Within PBEsol, YNbO₄ [P2/c] (-1.2% strain applied along the [100] axis) is found to have a strain energy E_s of 1.294 meV/atom and a tension-positive uniaxial stress of -2.848 GPa. Within CHGNet 0.3.0 (machine-learned potential), KCuCl₂ [I4̄2d] (-1.5% (001) biaxial strain) is found to have a strain energy E_s of 1.604 meV/atom and an average in-plane stress (tensile positive) of -0.640 GPa. scheelite LaNbO₄ (-1.5% strain applied along the [001] axis) was studied in PET-OMat-S (machine-learned potential), where its strain energy E_s equals 1.258 meV/atom and its tension-positive uniaxial stress equals -1.862 GPa. Within PET-MAD-S 1.6+D3(BJ) (machine-learned potential), stannite Cu₂HgSnSe₄ [I4̄2m] (+3% shear deformation between [001] and [110]) is found to have a strain energy E_s of 1.843 meV/atom and a shear stress of 0.820 GPa. Mg₂CdO₃ [P3̄m1] (-1.6% (101̄0) biaxial strain) was studied in mBEEF, where its strain energy E_s equals 6.026 meV/atom and its average in-plane stress (tensile positive) equals -5.495 GPa. K2LaYO4 [P2/m] (+3.38% shear strain between [010] and [001]) was studied in SevenNet-0 (machine-learned potential), where its strain energy E_s equals 1.684 meV/atom and its shear stress equals 0.903 GPa. ilmenite CdSnO₃ (+0.75% strain applied along the [112̄0] axis) was studied in PBEsol, where its strain energy E_s equals 0.379 meV/atom and its tension-positive uniaxial stress equals 1.257 GPa. Within HSE06, WC-type NbN [P6̄m2] (-1% strain applied along the [112̄0] axis) is found to have a strain energy E_s of 1.961 meV/atom and a tension-positive uniaxial stress of -5.850 GPa. SrCuSeF [P4/nmm] (-1% strain applied along the [110] axis) was studied in PBEsol, where its strain energy E_s equals 0.375 meV/atom and its tension-positive uniaxial stress equals -0.689 GPa. Within optB86b-vdW, zinc-blende GaSb [F-43m] (+1.6% biaxial strain in the (111) plane) is found to have a strain energy E_s of 4.514 meV/atom and an average in-plane stress (tensile positive) of 1.616 GPa. Ba5P4 [Cmce] (+3% biaxial strain in the (001) plane, other dimensions held) was studied in PBEsol, where its strain energy E_s equals 15.35 meV/atom and its average in-plane stress (tensile positive) equals 2.464 GPa. CsCdTlCl₆ [P312] (-1.5% (0001) biaxial strain) was studied in r2SCAN, where its strain energy E_s equals 1.487 meV/atom and its average in-plane stress (tensile positive) equals -0.455 GPa. TiGeSi₂O₈ [Immm] (-1.6% (001) biaxial strain) was studied in r²SCAN+D3(BJ), where its strain energy E_s equals 12.17 meV/atom and its average in-plane stress (tensile positive) equals -14.40 GPa. MgLa2GeO6 [R-3] (+1% uniaxial strain along [11-20]) was studied in LDA (remark: doubtful: the cells may differ in a second way, such as a distortion that only some of them made, so their differences needn't come from the stated change), where its strain energy E_s equals 0.322 meV/atom. MgCd₄Se₅ [R3m] (+2.4% (0001) biaxial strain) was studied in PET-OMAD-S (machine-learned potential), where its strain energy E_s equals 8.064 meV/atom and its average in-plane stress (tensile positive) equals 1.923 GPa. perovskite KTaO₃ (+2% strain applied along the [111] axis) was studied in PET-OMAD-S (machine-learned potential), where its strain energy E_s equals 3.696 meV/atom and its tension-positive uniaxial stress equals 4.717 GPa. B20 RuGe [P2₁3] (+1.5% (111) biaxial strain) was studied in PBEsol, where its strain energy E_s equals 7.626 meV/atom and its average in-plane stress (tensile positive) equals 5.651 GPa. Within PBEsol, Cs₄ZnP₂ [R3̄m] (+1.6% (0001) biaxial strain) is found to have a strain energy E_s of 2.084 meV/atom and an average in-plane stress (tensile positive) of 0.494 GPa. Within r2SCAN, Mg2SiO4 [Fd-3m] (+3% uniaxial strain along [111], other dimensions held) is found to have a strain energy E_s of 9.180 meV/atom and a tension-positive uniaxial stress of 10.87 GPa. Ni₂AgCuIn₂ [P3m1] (-3% (112̄0) biaxial strain) was studied in r2SCAN (remark: doubtful), where its strain energy E_s equals 17.29 meV/atom. Within PBEsol+D3(BJ), Ga₃AlPAs₃ [Amm2] ((001) in-plane biaxial strain of +1.5%, no out-of-plane cell relaxation) is found to have a strain energy E_s of 5.267 meV/atom and an average in-plane stress (tensile positive) of 2.531 GPa. Within r2SCAN, MgZn₄SeTe₄ [Imm2] (-1.2% strain applied along the [001] axis) is found to have a strain energy E_s of 0.504 meV/atom and a tension-positive uniaxial stress of -0.470 GPa. Within PBEsol, Mg₃ZnO₄ [P3m1] ((0001) in-plane biaxial strain of +1.5%, no out-of-plane cell relaxation) is found to have a strain energy E_s of 4.607 meV/atom and an average in-plane stress (tensile positive) of 4.315 GPa. Within r²SCAN-L, HfTi₃Si₂C₆ [P3m1] ((0001) in-plane biaxial strain of +1.5%, no out-of-plane cell relaxation) is found to have a strain energy E_s of 6.788 meV/atom and an average in-plane stress (tensile positive) of 5.801 GPa.